formula  symmetry  system  theory  result
bcc niobium metal  -  point defect Zn(Nb), 1 in 32  HISS  density of states within about 0.4 eV of the Fermi energy 1.017 states/eV per atom
GdPd2O4  I41/a  neutral C interstitial, 28-atom cell  r2SCAN meta-GGA  density of states within about 0.4 eV of the Fermi energy 0.199 states/eV per atom; spin polarisation in the vicinity of the Fermi level -3.78 %; total spin moment per cell 28.03 μB; largest atomic spin magnetic moment 6.923 μB